RPBE run on Na2TaNbO6 in P4/mmm, #123 (remark: without LO-TO splitting) finished: maximum zone-center phonon frequency (no LO-TO splitting) = 842 1/cm
SevenNet-l3i5 (machine-learned potential) run on potassium magnesium hydride in Pm-3m, #221, +1.5% (001) biaxial strain (remark: without LO-TO splitting) finished: maximum zone-center phonon frequency (no LO-TO splitting) = 970 1/cm
SevenNet-0 (machine-learned potential) run on Al4P2AsSb in Pmm2, #25, -1.5% [001] uniaxial strain (remark: without LO-TO splitting) finished: maximum zone-center phonon frequency (no LO-TO splitting) = 383 1/cm
PBEsol run on Ga2AlN3 in Imm2, #44, -1% [010] uniaxial strain (remark: without LO-TO splitting) finished: maximum zone-center phonon frequency (no LO-TO splitting) = 706 1/cm